According to HSE06 on r2SCAN geometries, a Zn atom (bonded to 4 O; 3.74 Å from the defect) at interstitial H (charge -1; as a hydroxyl; nearest metals Ga at 2.3 Å, Ga at 2.5 Å, Ga at 2.6 Å, Zn at 3.1 Å and Zn at 3.1 Å) in amorphous Ga-Zn mixed oxide with a molar Ga-to-Zn ratio of 1:2 (remark: such values missed their lab check; a learned potential made the glass; metals trap two of the electrons, and in HSE06 such forms are almost never as stable as charge +1) has a C_Q (e²qQ/h) of ⁶⁷Zn of 14.3 MHz. According to r2SCAN, a Zn atom (bonded to 4 O at 1.91 to 2.07 Å) (the higher in coupling of 2 such) in amorphous In-Zn oxide (In:Zn = 1:1) (defect-free, quenched sample 4) (remark: such values missed their lab check; a learned potential made the glass) has a C_Q (e²qQ/h) of ⁶⁷Zn of 20.6 MHz and a quadrupolar asymmetry parameter ηQ of 0.74. According to r2SCAN, a Zn atom (bonded to 4 O; 3.43 Å from the defect) at interstitial H (charge -1; as a hydroxyl; nearest metals Zn at 2.6 Å, Zn at 2.7 Å, In at 2.7 Å, Ga at 3.1 Å and Ga at 3.3 Å) in amorphous InGaZnO4 (remark: such values missed their lab check; a learned potential made the glass; metals trap two of the electrons, and in HSE06 such forms are almost never as stable as charge +1; includes a lasting rearrangement of the glass) has a C_Q (e²qQ/h) of ⁶⁷Zn of 24.2 MHz and a quadrupolar asymmetry parameter ηQ of 0.62. At the LAK on r2SCAN geometries level, a Zn atom (bonded to 4 O; 3.75 Å from the defect) at an O vacancy holding one H (charge +1; as H on metal; the missing O was bonded to 3 In and 1 Ga; nearest metals Ga at 2.1 Å, In at 2.2 Å, In at 2.3 Å, In at 2.6 Å and Zn at 3.6 Å) in amorphous 3:2:1 indium-gallium-zinc oxide (remark: such values missed their lab check; a learned potential made the glass) shows a C_Q (e²qQ/h) of ⁶⁷Zn of 25.2 MHz. At the HSE06 on r2SCAN geometries level, a Zn atom (bonded to 4 O at 1.92 to 2.06 Å) (the lower in coupling of 2 such) in amorphous In-Zn oxide (In:Zn = 1:5) (defect-free, quenched sample 1) (remark: such values missed their lab check; a learned potential made the glass) shows a C_Q (e²qQ/h) of ⁶⁷Zn of -21.0 MHz. According to LAK on r2SCAN geometries, a Zn atom (bonded to 3 O; to 4 O without the defect; 2.32 Å from the defect) at an O vacancy (charge +2; the missing O was bonded to 4 Zn; nearest metals Zn at 2.1 Å, Zn at 2.3 Å, Zn at 2.3 Å, Zn at 2.4 Å and Zn at 2.9 Å) in amorphous Ga-Zn mixed oxide with a molar Ga-to-Zn ratio of 1:5 (remark: such values missed their lab check; a learned potential made the glass) has a C_Q (e²qQ/h) of ⁶⁷Zn of 55.7 MHz. According to r2SCAN with semicore states, a Zn atom (bonded to 4 O at 1.95 to 1.99 Å) in amorphous 1:1:2 indium-gallium-zinc oxide (defect-free, melt-quenched sample 2) (remark: such values missed their lab check; a learned potential made the glass) has a C_Q (e²qQ/h) of ⁶⁷Zn of -14.5 MHz. According to HSE06 on r2SCAN geometries, a Zn atom (bonded to 4 O at 1.92 to 2.01 Å) in amorphous In-Ga-Zn oxide (In:Ga:Zn = 1:1:4) (defect-free, quenched sample 4) (remark: such values missed their lab check; a learned potential made the glass) has a C_Q (e²qQ/h) of ⁶⁷Zn of 10.7 MHz. At the LAK on r2SCAN geometries level, a Zn atom (neighbours O at 1.91, 2.01 and 2.05 Å; H at 1.64 Å; nearest metal Ga at 3.00 Å; 1.64 Å from the defect) at an O vacancy holding one H (charge -1; as H on metal; the missing O was bonded to 1 In, 1 Ga and 1 Zn; nearest metals Zn at 1.5 Å, Ga at 1.6 Å, In at 2.4 Å, Ga at 3.1 Å and Zn at 3.3 Å) in amorphous 1:3:2 indium-gallium-zinc oxide (remark: such values missed their lab check; a learned potential made the glass; the structure isn't a minimum in HSE06; metals trap two of the electrons, and in HSE06 such forms are almost never as stable as charge +1) shows a C_Q (e²qQ/h) of ⁶⁷Zn of -23.5 MHz and a quadrupolar asymmetry parameter ηQ of 0.69. At the r2SCAN level, a Zn atom (bonded to 4 O; 3.79 Å from the defect) at an O vacancy holding one H (charge +1; as H on metal; the missing O was bonded to 2 In, 1 Ga and 1 Zn; nearest metals Zn at 1.8 Å, In at 2.0 Å, In at 2.1 Å, Ga at 2.8 Å and Ga at 3.5 Å) in amorphous 3:1:2 indium-gallium-zinc oxide (remark: such values missed their lab check; a learned potential made the glass) shows a C_Q (e²qQ/h) of ⁶⁷Zn of -18.5 MHz and a quadrupolar asymmetry parameter ηQ of 0.51. According to LAK on r2SCAN geometries, a Zn atom (bonded to 4 O; 2.45 Å from the defect) at interstitial H (charge +1; as a hydroxyl; nearest metals Zn at 2.4 Å, Zn at 2.5 Å, Zn at 2.5 Å, Zn at 2.5 Å and In at 2.6 Å) in amorphous In-Zn mixed oxide with a molar In-to-Zn ratio of 1:3 (remark: such values missed their lab check; a learned potential made the glass) has a C_Q (e²qQ/h) of ⁶⁷Zn of 16.0 MHz. At the r2SCAN level, a Zn atom (bonded to 4 O; 3.64 Å from the defect) at an O vacancy (charge +2; the missing O was bonded to 4 In; nearest metals In at 2.1 Å, In at 2.5 Å, In at 2.6 Å, In at 2.7 Å and Zn at 3.6 Å) in amorphous In-Ga-Zn oxide (In:Ga:Zn = 2:1:1) (remark: such values missed their lab check; a learned potential made the glass) shows a C_Q (e²qQ/h) of ⁶⁷Zn of 22.4 MHz and a quadrupolar asymmetry parameter ηQ of 0.18. At the LAK on r2SCAN geometries level, a Zn atom (bonded to 4 O; 2.75 Å from the defect) at an O vacancy holding one H (charge -1; as H on metal; the missing O was bonded to 1 Ga and 2 Zn; nearest metals Zn at 2.0 Å, Zn at 2.0 Å, Ga at 2.1 Å, In at 2.6 Å and Ga at 3.3 Å) in amorphous In-Ga-Zn oxide (In:Ga:Zn = 5:1:3) (remark: such values missed their lab check; a learned potential made the glass; metals trap two of the electrons, and in HSE06 such forms are almost never as stable as charge +1) shows a C_Q (e²qQ/h) of ⁶⁷Zn of 39.4 MHz.